First-principles data

DFT-r2SCAN gives the (114) surface of SrMn2GaAsO3 (space group #107) a surface formation energy of 0.92 J/m2.
DFT-r2SCAN gives W4Ge3 (space group #129) a density ρ of 14.75 g/cm3, a signed distance to the hull of all other phases (positive above) of 120 meV/atom, a crystal binding energy relative to isolated atoms of 6.10 eV per atom and a density of states at the Fermi level of 0.31 per eV per atom.